DFT results

compound, space group, system, method, remark, result
the gas-phase dissociative ionization e⁻ + ZnEt(SH) → ZnEt⁺ + SH + 2 e⁻, -, -, B2GP-PLYP-D3(BJ)//ωB97X-D3(BJ), not checked against measurements, thermochemical threshold energy at 0 K 10.53 eV
"the aqueous conversion of [MoCl(OH)3(H2O)2] (distorted octahedral, triplet) to [MoCl(OH)3(H2O)] (trigonal bipyramidal, triplet)", -, balanced by liquid water, LC-ωPBE-D3(BJ)/SMD//B3LYP-D4 with no outer waters, not checked against measurements, standard Gibbs energy change at 25 °C -2.6 kJ/mol
gas-phase dissociation AlMe2(CH2SiMe3) → AlMe(CH2SiMe3) + CH3, -, -, B2GP-PLYP-D3(BJ)//ωB97X-D3(BJ), not checked against measurements, bond dissociation energy at 0 K 3.46 eV
the gas-phase abstraction Mo(N(CH3)2)4 + H → Mo(CH3NCH2)(N(CH3)2)3 + H2, -, -, r2SCAN-D4//ωB97X-D3(BJ), "the same calculation in ωB97M-V missed its lab check on activation energies; part of the path wasn't followed, so the barrier may be higher", "activation enthalpy at 298 K (from separated reactants, doublet path) -97.4 kJ/mol"
the aqueous cleavage of the Si-O bond of Si(OH)F2-OSi(OH)3 (a cluster model of SiO2) by HF2⁻ with NH4⁺, -, "3 further explicit waters, etchant at 1 mol/L, its parts already together, an alternative to the lowest path found, associative path", r2SCAN-D4/SMD//B3LYP-D4, this method missed its lab check, Gibbs energy barrier at 25 °C (largest rise from the reactants or any minimum reached first) 32.9 kJ/mol
Co(0001) (clean surface), -, "surface Co atom (bonded to 9 Co, and to S of the adsorbate; 0.1 Å above the adsorbate-free surface's top heavy atom; one of 2 alike) beside reacted MeSH (split into CH3S (on Co) and H (on Co)), coverage 1.19 per nm²", r2SCAN ΔSCF on r2SCAN+rVV10 geometries, "its lab check passed, but had no case like this; other products may be lower; about the mean of a spin-split line", core-level Co 2p3/2 binding-energy shift (relative to the substrate's own line) -0.11 eV; initial-state part of the Co 2p3/2 shift (relative to the substrate's own line) -0.16 eV; final-state (screening) part of the Co 2p3/2 shift (relative to the substrate's own line) 0.05 eV
MnP-type NiSi(010) with one adsorbed N atom per cell, -, 114 Å² surface cell, r²SCAN, not checked against measurements, fraction of reflected electrons that keep their in-plane wavevector 0.58; fraction of electrons reflected into another band 0.45
gas-phase dissociation InH(NMe2) → InH + NMe2, -, -, ωB97M-V//ωB97X-D3(BJ), not checked against measurements, bond dissociation energy at 0 K 1.05 eV
Li7Pb2, P-3m1, r2SCAN structure, HSE06 + Boltzmann transport with a constant mean free path, the same calculation in r2SCAN missed its lab check; so anisotropic that a polycrystal's value can lie far from the mean, apparent carrier density from the size of the mean Hall coefficient at 295 K 0.667 ×10²² cm⁻³; Hall mobility at 295 K per nm of mean free path 3.83 cm²/(V s)
amorphous oxide of In and Ga in the atomic ratio 1:1, -, nearest metal to an H on metal at interstitial H (charge -1), r2SCAN ΔSCF, "not checked against measurements; a learned potential made the glass; without the cell's charged background, about 0.2 eV higher per unit of positive charge; some sites include a lasting rearrangement of the glass; most sites probably have a lower form", "core-level In 3d binding-energy shift (relative to its element's mean in the defect-free film, lowest of 6 sites where that is In) -0.77 eV; core-level In 3d binding-energy shift (relative to its element's mean in the defect-free film, highest of 6 sites where that is In) 0.15 eV"
diamond cubic Si, Fd-3m, "N on Si's site next to N on Si's site, charge 0, atom: N with 3 Si at 1.83 Å, part of the defect", PBEsol ΔSCF on r2SCAN geometries, such values missed their lab check; one k-point can split like atoms by about 0.3 eV, core-level N 1s binding-energy shift (relative to N on Si's site at charge -1) 0.57 eV
Se_int inside the layer in free-standing Janus MoSSe monolayer (2H phase), -, -, r2SCAN+rVV10, the same atoms are lower as another defect; such values missed their lab check, transition level above valence band (0/-1) 1.92 eV; transition level below conduction band (0/-1) -0.25 eV; transition level relative to the vacuum level (0/-1) -3.96 eV